{"formula": "intermetallic Ca4Rh3Cu3Ga2", "sg": "R-3m, No. 166", "xc": "r2SCAN", "calculated band-gap energy [eV]": 0.00}
{"formula": "CoNiSi4", "sg": "P4/mmm", "case": "(101) surface, no spin", "xc": "r2SCAN", "surface energy γ [J m-2]": 1.48}
{"formula": "(100)-oriented K8Ag8Mg8HfSn7O32 surface", "sg": "P1, No. 1", "xc": "r2SCAN+rVV10", "remark": "may be polar", "surface energy γ [J m-2]": 0.97}
{"formula": "potassium indium oxide (K3InO3)", "sg": "C2/m, No. 12", "case": "(11-1) slab", "xc": "r2SCAN", "molecular H2 adsorption energy (DFT, r2SCAN) [eV]": -0.14}
{"formula": "lutetium nickel oxide (Lu2Ni2O7)", "sg": "Fd-3m, No. 227", "xc": "r2SCAN+U", "cell volume per atom [Å3/atom]": 10.3}
{"formula": "ordered BaTe1.5Se1.5", "sg": "Cm, No. 8", "xc": "r2SCAN", "ΔHf [eV per atom]": -1.20}
{"formula": "BiCuOI2", "sg": "P4/nmm", "xc": "HSE06+D3", "calculated Eg^dir [eV]": 1.08, "ρ [g/cm^3]": 7.58}
{"formula": "cadmium zinc beryllium sulfide (CdZn2Be2S5)", "sg": "P21, No. 4", "case": "phosphorus on the sulfur site", "xc": "the study of a defect (r2SCAN+rVV10, along one configuration coordinate)", "defect electron-phonon coupling strength (Huang-Rhys S)": 9.4, "acceptor-related photoluminescence bandwidth (room temperature) [eV]": 0.35}
{"formula": "lithium nickel gallium oxide (LiNi8Ga3O16)", "sg": "C2, No. 5", "xc": "r2SCAN+U", "shear elastic modulus [GPa]": 71, "Young's modulus of elasticity [GPa]": 188}
{"formula": "lutetium protactinium oxide (LuPaO4)", "sg": "R-3m, No. 166", "xc": "r2SCAN", "magnetization M [μB per atom]": 0.00}
{"formula": "Ra2ZnTeO6", "sg": "P-3m1, No. 164", "xc": "r2SCAN", "magnetization M [μB per atom]": 0.00}
{"formula": "(0001)-oriented DyGeSe3 surface", "sg": "R-3, No. 148", "xc": "r2SCAN+rVV10", "remark": "4f levels left out", "ionization energy [eV]": 6.53}
{"formula": "yttrium zirconium tungsten carbide (Y4Zr5W2C8)", "sg": "C2/m, No. 12", "xc": "r2SCAN", "energy relative to competing phases [meV per atom]": 76, "N(EF) [per eV per atom]": 0.37}
{"formula": "Ca9Sb2Te6", "sg": "P-31m, No. 162", "xc": "HSE06", "calculated Eg^dir [eV]": 1.59}
{"formula": "Hf2O2SeS", "sg": "P4mm, No. 99", "xc": "r2SCAN+rVV10", "cell volume per atom [Å3/atom]": 14.0}
{"formula": "silver gallium sulfide (AgGa5S8)", "sg": "P-42m, No. 111", "xc": "r2SCAN+rVV10", "bulk modulus B [GPa]": 47}
{"formula": "vanadium palladium carbide (V4Pd2C3)", "sg": "R-3m, No. 166", "case": "(0001) slab", "xc": "RPA, on RPBE's structures", "adsorption energy of CO in the random phase approximation [eV]": -0.63}
{"formula": "(110)-oriented ordered ZnSnAs0.5P1.5 surface", "sg": "C2, No. 5", "xc": "r2SCAN", "remark": "may be polar", "surface energy γ [J m-2]": 0.89}
{"formula": "yttrium silicide (Y3Si2)", "sg": "P4/mbm, No. 127", "xc": "r2SCAN", "ρ [g/cm^3]": 4.49, "energy relative to competing phases [meV per atom]": 29, "cohesive energy Ec [eV per atom]": 5.12, "N(EF) [per eV per atom]": 0.50}
{"formula": "(10-10)-oriented intermetallic Ta3IrAl2 surface", "sg": "P6/mmm, No. 191", "xc": "r2SCAN", "surface energy γ [J m-2]": 2.35}
{"formula": "intermetallic LiYMg6", "sg": "P-43m, No. 215", "case": "compare: mixture", "xc": "RPBE against the same mixture relaxed again", "RPBE reaction energy for formation from the competing phases [meV per atom]": 54}
{"formula": "Li8Zn4Al2VSbS16", "sg": "P2", "xc": "HSE06", "calculated band-gap energy [eV]": 2.27}
{"formula": "barium copper thorium sulfide (Ba2Cu2ThS5)", "sg": "C2/m, No. 12", "xc": "DD-r2SCANH with spin-orbit coupling", "DD-r2SCANH minimum direct gap minus fundamental gap [eV]": 0.10}
{"formula": "Sr3Mg3Te2O12", "sg": "Ia-3d, No. 230", "xc": "r2SCAN+rVV10", "cell volume per atom [Å3/atom]": 13.3}